First-principles data

At the B3PW91 level, a neutral H interstitial in ZrTiSnS6 (space group P3m1) (36-atom cell) (remark: doubtful) shows a M_tot per cell of 0.500 μ_B and a max. atomic spin moment ms of 0.092 μ_B.

At the DFT-HSE06 level, the (101) surface of BaMgAu (space group P4/nmm) (15.9 Å film) (remark: doubtful: it includes the strain energy of another functional's geometry) shows a specific surface energy of 0.60 J/m^2.

According to DFT-HSE06, the (001) face of Hf₂N₃Ti₂ (space group C2/m) (5.1 Å film) (remark: doubtful: it includes the strain energy of another functional's geometry) has a specific surface energy of 2.24 J/m^2.

At the mBEEF level, the (100) face of O₃Sr (space group Aea2) (11.7 Å film) shows a conduction band minimum below the vacuum level of 1.28 eV.

According to BEEF-vdW, Ba2SrLu4O9 (space group R32) has an electron effective mass m* of 0.48 mₑ.

According to TASK, Cl at the S position (site 2 of 3) in Cd₂Mg₂S₃Se (space group P3m1) (1 in 12) has a theoretical width of the largest electronic gap close to EF of 2.825 eV and a theoretical energy of the lowest unoccupied state relative to the highest occupied state of 0.000 eV.

At the DFT (LDA) level, Na at the Ca position in scheelite-type CaMoO₄ (1 in 8) (remark: doubtful: it includes the strain energy of another functional's geometry) shows a ΔE_sub of 5.64 eV.

According to r²SCAN+D3(BJ), I₆Mg₂V (space group C2/m) has an E_form of -1.34 eV per atom.

According to DFT-HSE06, Cd₇NaO₈ (space group Fmmm) (close pair) has a density of states N(E) averaged over approximately EF ± 0.4 eV of 0.494 states/eV per atom.

According to HISS, a neutral vacant Ge site (next to 4 Si) in ordered Ge₁.₅Si₃.₅C (space group P3m1) (48-atom cell) has a density of states N(E) averaged over approximately EF ± 0.4 eV of 0.116 states/eV per atom.

At the vdW-DF-cx level, Sn2Si5C6Ge (space group R3m) shows a density of states N(E) averaged over approximately EF ± 0.4 eV of 0.097 states/eV per atom.

According to DFT-PBEsol, the (11-20) surface of SrMg2Pt (space group R3m) (6.9 Å film) has a density of states N(E) averaged over approximately EF ± 0.2 eV of 0.528 states/eV per atom.

According to HSE12s, a neutral vacant Pd site in NbPd₄ (space group I4/m) (40-atom cell) has a density of states N(E) averaged over approximately EF ± 0.4 eV of 0.530 states/eV per atom.

At the DFT-r2SCAN level, N at the O position (site 1 of 4) in Ba₄O₁₀Ru₃ (space group Cmce) (1 in 20) shows an a of 5.781 Å, a cell length b of 13.36 Å, a length of lattice vector c of 12.99 Å, an avg. dopant–NN distance (2 neighbors) of 1.769 Å and a change in cell volume per atom of -0.153 %.

According to MACE-MPA-0 (machine-learned potential), ordered Zr₂Al₀.₂₅In₀.₇₅ (space group Imm2) has an E_form of -0.29 eV per atom.

At the Hartree-Fock level, B at the Ge position (site 1 of 3) in triclinic CaGe₂O₅ (1 in 8) shows a M_tot per cell of 1 μ_B and a max. atomic spin moment ms of 0.879 μ_B.